First-principles data

r²SCAN with HSE06's shift gives a-Si0.55P0.3Ti0.15O2.15 (remark: a learned potential made the glass) a computed Tauc gap of 4.65 eV and a refractive index at 633 nm of 1.593. DFT (r2SCAN) gives a-S0.58As0.21Ge0.21 (remark: a learned potential made the glass) a static dielectric constant of 7.92. DFT (r2SCAN) predicts that a-Te0.37S0.27Se0.23Sb0.13 (remark: a learned potential made the glass) has a static dielectric constant of 23.0. r²SCAN with HSE06's shift gives a-Al0.71B0.22Zr0.07O1.53 (remark: a learned potential made the glass) a computed Tauc gap of 5.63 eV and a refractive index at 633 nm of 1.678. DFT (r2SCAN) gives amorphous hafnium silicon aluminum oxynitride (Hf0.42Si0.3Al0.28O1.495N0.243) (remark: a learned potential made the glass) a static dielectric constant of 11.6. r²SCAN with HSE06's shift predicts that a-Ge0.47S0.29Te0.24 (remark: a learned potential made the glass; this method failed a lab check: Tauc gap, between like materials) has a computed Tauc gap of 0.618 eV. r²SCAN with HSE06's shift gives amorphous silicon magnesium oxynitride (Si0.62Mg0.38O0.572N0.699) (remark: a learned potential made the glass) a computed Tauc gap of 4.62 eV and a refractive index at 633 nm of 1.839. r²SCAN with HSE06's shift predicts that a-Zn0.42In0.38Si0.2O1.39 (remark: a learned potential made the glass) has a refractive index at 633 nm of 1.937. DFT (r2SCAN) gives a-Ge0.4S0.33Te0.27 (remark: a learned potential made the glass) a static dielectric constant of 14.1. DFT (r2SCAN) predicts that a-Al0.55Si0.45O1.72 (remark: a learned potential made the glass) has a formation energy of -2.996 eV/atom. r²SCAN with HSE06's shift predicts that amorphous La34Ti13Te53 oxide (remark: a learned potential made the glass) has a computed Tauc gap of 3.87 eV and a refractive index at 633 nm of 2.074. DFT (r2SCAN) gives amorphous Ge32Sb30S38 (remark: a learned potential made the glass) a static dielectric constant of 23.0. r²SCAN with HSE06's shift predicts that a-In0.88Al0.06Si0.06Ox (remark: a learned potential made the glass) has a refractive index at 633 nm of 2.065. r²SCAN+rVV10 predicts that a-SnZrGeOx (Sn:Zr:Ge = 80:14:6) (remark: a learned potential made the glass) has a density of 6.322 g/cm³, a Young's modulus of 125 GPa, a mean coordination of the cations of 5.95, a mean bond length of 2.074 Å and a formation energy of -1.99 eV/atom. r²SCAN with HSE06's shift predicts that a-Al0.35B0.27Si0.26Y0.12O1.63 (remark: a learned potential made the glass) has a computed Tauc gap of 6.55 eV and a refractive index at 633 nm of 1.615. r²SCAN+rVV10 predicts that amorphous Si77B18C5 at 2.479 g/cm³ (remark: a learned potential made the glass) has a Young's modulus of 136 GPa, a mean coordination of 4.11, a mean bond length of 2.198 Å, a formation energy of 0.331 eV/atom and a pressure of 0.95 GPa. DFT (r2SCAN) predicts that a-S0.6As0.21Ga0.19 (remark: a learned potential made the glass) has a static dielectric constant of 13.0. r²SCAN with HSE06's shift predicts that amorphous Ga30Ge10Te60 (remark: a learned potential made the glass; this method failed a lab check: Tauc gap, between like materials) has a computed Tauc gap of 0.790 eV. r²SCAN+rVV10 gives amorphous silicon barium aluminum oxynitride (Si0.57Ba0.33Al0.1O1.26N0.24) (remark: a learned potential made the glass) a density of 3.745 g/cm³, a Young's modulus of 65.8 GPa, a mean coordination of the cations of 5.09, a mean bond length of 2.214 Å and a formation energy of -2.82 eV/atom. a learned potential gives a-Se0.562Ge0.24S0.198 a density of 3.509 g/cm³, a number density of 31.00 atoms/nm³ and a mean coordination of 2.485. r²SCAN+rVV10 gives a-Se0.59Sb0.18Te0.16Ga0.07 (remark: a learned potential made the glass) a density of 5.073 g/cm³, a Young's modulus of 20.1 GPa, a mean bond length of 2.577 Å and a formation energy of -0.147 eV/atom. r²SCAN+rVV10 predicts that a-Al0.45Si0.43P0.12O1.84 (remark: a learned potential made the glass) has a density of 2.542 g/cm³, a Young's modulus of 83.6 GPa, a mean coordination of the cations of 4.13, a mean bond length of 1.685 Å and a formation energy of -2.97 eV/atom. r²SCAN with HSE06's shift predicts that amorphous Si50La21B19Ge10 oxide (remark: a learned potential made the glass) has a refractive index at 633 nm of 1.653. DFT (r2SCAN) predicts that a-Al0.58Si0.28Ca0.14O1.57 (remark: a learned potential made the glass) has a static dielectric constant of 7.51. DFT (r2SCAN) predicts that a-Hf0.6Ti0.21Si0.1Ta0.09O2.04 (remark: a learned potential made the glass) has a static dielectric constant of 19.3. DFT (r2SCAN) predicts that amorphous In50Zn44Zr6 oxide (remark: a learned potential made the glass) has a static dielectric constant of 15.7. r²SCAN+rVV10 predicts that a-Zr0.55Si0.26Nb0.19O2.1 (remark: a learned potential made the glass) has a density of 4.475 g/cm³, a Young's modulus of 105 GPa, a mean coordination of the cations of 5.59, a mean bond length of 2.009 Å and a formation energy of -3.29 eV/atom. DFT (r2SCAN) gives Fe0.66P0.22Nb0.12 metallic glass (remark: a learned potential made the glass) a density of 7.253 g/cm³, a mean coordination of 12.1, a mean bond length of 2.612 Å and a formation energy of -0.186 eV/atom. r²SCAN+rVV10 gives amorphous aluminum yttrium oxynitride (Al0.81Y0.19O1.072N0.285) (remark: a learned potential made the glass) a density of 3.565 g/cm³, a Young's modulus of 153 GPa, a mean coordination of the cations of 4.63, a mean bond length of 1.953 Å and a formation energy of -2.90 eV/atom. r²SCAN+rVV10 gives amorphous Hf63Ti37 oxide (remark: a learned potential made the glass) a density of 7.529 g/cm³, a Young's modulus of 144 GPa, a mean coordination of the cations of 6.14, a mean bond length of 2.050 Å and a formation energy of -3.57 eV/atom. hybrid DFT (HSE06) predicts that a-As0.6S0.332Se0.068 (remark: a learned potential made the glass) has a computed gap without tail states of 2.13 eV. DFT (r2SCAN) gives a-In0.88Ga0.06Si0.06Ox (remark: a learned potential made the glass) a static dielectric constant of 15.1.